DFT results

HCOOH* → HCO* + OH* on PF₃-precovered Ir(111) (2.9 PF₃/nm²), 1.03 nm² cell / rev-vdW-DF2 / C-O distance in the transition state (breaking bond): 1.97 Å / magnitude of the transition state's imaginary frequency (rigid slab): 241 cm-1 / net Bader charge on the adsorbate in the transition state: -0.58 e / zero-point correction to the forward barrier: -0.04 eV
elementary step HCO* → CH* + O* on the Al/Cu-terminated η2-CuAl(001) surface, with cell axes ordered b < c < a / rev-vdW-DF2 / C-O distance in the transition state (breaking bond): 2.27 Å / magnitude of the transition state's imaginary frequency (rigid slab): 220 cm-1 / net Bader charge on the adsorbate in the transition state: -2.39 e / zero-point correction to the forward barrier: -0.06 eV
surface reaction CCHCHC(O)CCHCHC_ads → CCHCHCCCHCHC_ads + O_ads on single-crystal Pt(111) / rev-vdW-DF2 / C-O distance in the transition state (breaking bond): 2.02 Å / magnitude of the transition state's imaginary frequency (rigid slab): 304 cm-1 / net Bader charge on the adsorbate in the transition state: -0.82 e / zero-point correction to the forward barrier: -0.02 eV